BaCeI6 in P-31c, trigonal
functional: r2SCAN+rVV10
E_f: -1.51 eV per atom